DFT results

Task: estimate the revPBE+D3 result for a 2D sheet of arsenic(III) telluride (As$_2$Te$_3$).
Answer: electron affinity 4.16 eV